Compound; Case; Functional; Remark; Result
theta-aluminum(III) oxide; F–N defect pair (F_{O}–N_{O}), charge -1, spin 1/2, on the O site with 3 Al at a mean 1.83 Å and the O site with 4 Al at a mean 1.93 Å, about C1 symmetry, nucleus: Al with 4 O at 1.78 to 1.85 Å, 2.6 Å from the atom with the most spin; DD-PBE0 on HSE06 geometries; this charge is never the stable one; "e²qQ/h of ²⁷Al 4.63 MHz; Voronoi spin population of the atom 0.213 electrons"
AlN (aluminium nitride); Li–Ti defect pair (Li_{Al}–Ti_{Al}), charge 0, spin 1/2, about Cs symmetry, nucleus: Al with 4 N at 1.87 to 1.90 Å, 1.89 Å from the atom with the most spin; hybrid DFT (HSE06); -; "e²qQ/h of ²⁷Al 4.52 MHz; η_Q 0.23; Voronoi spin population of the atom -0.001 electrons; s-orbital spin population in the atom's PAW sphere -0.003 electrons; l = 1 component of the spin population in the atom's PAW sphere -0.005 electrons; atomic d spin population ρ_d (PAW sphere) 0.004 electrons"
monoclinic zirconium(IV) oxide; Al–N defect pair (Al_{Zr}–N_{O}), charge +3, spin 1/2, on the O site with 3 Zr at a mean 2.09 Å, about C1 symmetry, nucleus: Al with 4 O at 1.81 to 1.89 Å and 1 N at 1.92 Å, part of the defect, 1.92 Å from the atom with the most spin; r²SCAN on HSE06 geometries; -; "e²qQ/h of ²⁷Al 10.6 MHz; Voronoi spin population of the atom 0.010 electrons"